Calculated properties

At the ωB97M-V//PBE0-D3(BJ) level, the gas-phase reaction MoOCl4 → MoCl4 + O (remark: not checked against measurements; unsure, as CCSD(T) disagrees) shows a bond strength as the dissociation enthalpy at T = 298 K of 424.9 kJ mol⁻¹, a Δ_rG (298 K, 1 bar) of 379 kJ mol⁻¹, a Δ_rG (500 K, 1 bar) of 349 kJ mol⁻¹ and a Δ_rG (700 K, 1 bar) of 320 kJ mol⁻¹.

According to transition-state theory on r²SCAN+rVV10, Mo(C6H6)2 adsorbed on a full inhibitor layer of butanethiol (bound by BuSH → C4H9* + S* + ½ H2; 2.7 per nm²), less one molecule per cell, on clean W(110) (cell footprint 1.48 nm², gas pressure set to 10 Pa) (remark: not checked against measurements; a structure isn't fully relaxed; the inhibitors move aside, over an unknown barrier; with estimated vibrations) has a log10 θ_eq of the intact molecule at 250 °C, neglecting reactions of 0.0.

At the CCSD(T)//PBE0-D3(BJ) level, the gas-phase reaction GaBr3(NMe3) → GaBr3 + NMe3 shows a bond strength as the dissociation enthalpy at T = 298 K of 161.9 kJ mol⁻¹.

According to transition-state theory on PBEsol with r²SCAN+rVV10's prefactor, a lone Cu adatom on two epitaxial Re monolayers strained to the in-plane lattice of the underlying Ru(0001) (remark: not checked against measurements; the added element's arrangement is assumed; only a scale, as the barrier is under 3 kT) has a Γ_hop per path in the easiest direction at 400 °C of 1.4e+11 s⁻¹.

According to BEEF-vdW on rescaled rev-vdW-DF2 geometries, one P atom filling a single Si vacancy in the uppermost plane of the Ni/Si-terminated NiSi (111) facet (indices refer to a cell with b < a < c) (remark: the same calculation in rev-vdW-DF2 missed its lab check on pure metals) has an energy change on replacing one silicon atom with phosphorus drawn from gaseous PH3 less 3/2 H2, the removed atom going to solid silicon of -0.67 eV and a segregation energy relative to the equivalent site 4.9 Å below the surface (negative if this site is favored) of -0.68 eV.

According to TASK on r²SCAN geometries, the F-43m SiGe host with aluminum incorporated at 0.926% of the silicon lattice positions (2.2×10²⁰ cm⁻³) (neutral dopants arranged periodically in an ordered alloy, fixed undoped r2SCAN cell, without spin-orbit interaction) (remark: the same calculation in HSE06 missed its lab check) has a conductivity effective mass of the undoped host with the same number of holes in the rigid-band model of 0.264 m_0 and an unscreened plasma frequency ħω_p (rigid-band model of the undoped host, same hole density) of 1.07 eV.

At the r2SCAN level, the FeB-type TiSi(010) / O (3.1 atoms/nm²) / FeB-type TiSi(010) stack (lower layer first, close-packed rows parallel) (remark: an idealized interface; a lower structure may exist) shows a mean Bader net charge q of the O atoms in the interfacial layer of -1.53 e, a shortest O–Si interatomic distance of 1.70 Å and a shortest O–Ti interatomic distance of 2.00 Å.

According to optB88-vdW//r²SCAN+rVV10, the reaction NH2* + OctPO3H2 → C8H18O3P* + NH3 (OctPO3H2 = octylphosphonic acid) on amorphous Si3N4 with 4.3 NH2 and 4.3 NH per 100 Å² of surface (lateral cell area: 2.33 nm²) (remark: r2SCAN+rVV10 missed its lab check on barriers; its edge-sharing tetrahedra may be unusually reactive; one patch of a glass that a learned potential made; the slab has a lower form) has an E_a from the adsorbed state of 0.59 eV and an E_TS − E(separated reactants) of -1.43 eV.

At the CCSD(T)//PBE0-D3(BJ) level, the gas-phase reaction GeCl2(thf) → GeCl2 + THF (thf: tetrahydrofuran) (remark: not checked against measurements) shows a bond strength as the dissociation enthalpy at T = 298 K of 77.0 kJ mol⁻¹.

At the harmonic transition-state theory on optB88-vdW//rev-vdW-DF2 level, (CH3)3CNH2* + O* -> (CH3)3CNH* + OH* on Mo (110) (remark: the same calculation in rev-vdW-DF2 missed its lab check on barriers) shows a 300 °C reverse rate constant per site at unit coverages, log10(k/s⁻¹) of 7.9.

According to RPBE//r²SCAN+rVV10, the reaction O-Si(nPr)Cl2* + H → O-Si(nPr)Cl* + HCl (ligand's removal by a hydrogen atom; following O-H* + Si(nPr)Cl3 → O-Si(nPr)Cl2* + HCl; the grafted Si is bonded to one O of the surface) on α-cristobalite SiO2(101) terminated by 4.9 non-geminal single silanol groups per nm² (1.63 nm² slab cell) (remark: not checked against measurements) has an activation barrier from the adsorbed state of 0.52 eV, a saddle-point energy relative to the separated reactants of 0.56 eV, a reverse activation energy from the adsorbed products of 0.63 eV and a maximum uphill energy along the full pathway through desorption, from any state to any later one of 0.56 eV.

At the HSE06 level, a complex of a substitutional B impurity and a C vacancy in cubic diamond (C) (charge -1, spin 1, about C3v symmetry, nucleus: C with 4 C at 1.51 to 1.56 Å, 1.51 Å from the atom with the most spin, mean of 3 alike) shows an A_iso(¹³C) of -9.27 MHz, an anisotropic ¹³C HFC A_aniso (A∥ = A_iso + 2A_aniso) of 0.67 MHz, an atomic spin population (Voronoi partitioning) of -0.005 electrons, a s contribution to the site's PAW-sphere spin magnetisation of -0.003 electrons and an integrated p spin density inside the atomic PAW sphere of -0.012 electrons.